First-principles data

In-Sn-Bi compound In2Sn3Bi2 (space group Pnnm, No. 58)
functional: r²SCAN+rVV10, for the best-conducting or the mean polarisation
lowest plasmon energy for the most conductive or the average polarisation: 13.22 eV

Mg4MnTe4S (space group I-4, No. 82)
functional: r²SCAN+rVV10
maximum on-site magnetic moment: 4.39 Bohr magnetons
magnetization: 0.00 T
ferromagnetic stabilization energy relative to the lowest competing magnetic order: -1 meV per magnetic atom